First-principles data

With r2SCAN+rVV10, we obtain for Cs₃Y₃USe₈ [R-3m] a m(U) of 1.98 Bohr magnetons. Calculations on Sr3Mn2O6 [R-3c] with r2SCAN+U yield a m(O) of 0.04 Bohr magnetons. Calculations on Na₂CeSnBr₈ [P2/m] with r2SCAN+rVV10 yield a m(Ce) of 0.76 Bohr magnetons. With DFT (r2SCAN), we obtain for Pd₁₃Cu₂ [P-1] a m(Cu) of 0.05 Bohr magnetons. With DFT (r2SCAN), we obtain for G-phase Sc₆Ni₇Al₁₆ a m(Sc) of 0.15 Bohr magnetons. Calculations on Cs₂EuBr₂Cl₂ [I4/mmm] with r2SCAN+rVV10 yield a m(Eu) of 6.83 Bohr magnetons. Calculations on LaScNi10 [Pmmm] with DFT (r2SCAN) yield a m(La) of -0.08 Bohr magnetons and a m(Sc) of -0.11 Bohr magnetons. With DFT (r2SCAN), we obtain for Ta2V11 [R-3m] a m(Ta) of -0.05 Bohr magnetons.